First-principles data

(100)-oriented tetragonal BaSrZr2O6 surface (I-42m), 11.6 Å film | PBEsol | mean nearest-neighbor separation: 2.138 angstrom | slab thickness between the outermost nuclei: 10.68 angstrom | minimum nearest-neighbour distance: 1.927 angstrom
BiSO3F (P21/m), (010) surface, 3.5 Å film | HSE12+SOC | VBM depth below vacuum: 7.3 eV
KLi2AsBr6 (R-3) | HSE06 | theoretical lowest direct bandgap: 4.094 eV
monoclinic CrO2F2 (P2_1/c), sulfur substitutional on oxygen (SO) (site 1 of 2), 1 in 16 | r²SCAN (remark: doubtful: it includes the strain energy of another functional's geometry) | energy of substitution: 2.1 eV
monoclinic Ga2AlAsS3 (Cm) | PBEsol | average volume per atom: 22 Å³ per atom
trigonal Ir2In3 (P-3m1) | LDA | E_form: -0.1 eV/atom
Y4Si3 (I-43d) | HSEsol (remark: doubtful: the average over energy may be far from the value at the Fermi level itself, and can even change the other way) | DOS near E_F (about ±0.4 eV): 0.340 states/eV per atom
(110)-oriented tetragonal AuSnSb2 surface (I-42d), 9.0 Å film | r²SCAN+D3(BJ) | CBM depth below vacuum: 4.6 eV
trigonal In2Bi2Se5 (P-3m1), neutral selenium-site vacancy (VSe) (next to 6 In), 36-atom cell, from the pure elements | r²SCAN+D3(BJ) (remark: doubtful) | E_form: 1.6 eV
trirutile MgTa2O6, iron substitutional on magnesium (FeMg), 1 in 4 | B3LYP | theoretical HOMO-LUMO gap: 2.762 eV | M_tot per cell: 4 Bohr magnetons | largest single-site spin moment (m_max): 3.583 Bohr magnetons
tetragonal ScIr2In (P4/mmm), gold substitutional on iridium (AuIr), 1 in 16 | PBEsol | energy of substitution: 0.4 eV
tetragonal BaSrYTaO6 (I-4) | MACE-MPA-0 (machine-learned potential) | average volume per atom: 15 Å³ per atom
tetragonal SrRhGe2Si (I4mm), neutral silicon-site vacancy (VSi), 45-atom cell, from the pure elements | r²SCAN (remark: doubtful) | E_form: 1.4 eV
rhombohedral AsP3 (R3m), silicon substitutional on arsenic (SiAs), 1 in 16 | HSE06+D3(BJ) | DOS near E_F (about ±0.4 eV): 0.107 states/eV per atom
hexagonal KTl (P6_3/mmc) | PBEsol | average volume per atom: 38 Å³ per atom
wurtzite-stannite Cu2ZnSiS4, tantalum substitutional on zinc (TaZn), 1 in 4 | evGW0@r²SCAN | theoretical width of the largest electronic gap close to E_F: 0.979 eV | theoretical HOMO-LUMO gap: 0.773 eV; vs experimental value: undoped Cu2ZnSiS4 (wurtz-stannite, Pmn21): band gap = 2.97 eV (300 K, indirect)